Calculations on tetragonal ScHfGa2 (P4/mmm) with r²SCAN yield a total DOS at the Fermi energy calculated with SOC of 0.63 per eV per atom. Calculations on rhombohedral Na6SbF12 (R-3) with r²SCAN yield a total DOS at the Fermi energy calculated with SOC of 0.74 per eV per atom.